First-principles data

[r2SCAN meta-GGA] CsFe4Te4 [Imm2, #44]: largest local moment = 3.16 μ_B, magnetization = 0.00 T, energetic preference for ferromagnetism over the lowest-lying alternative ordering = -137 meV per magnetic atom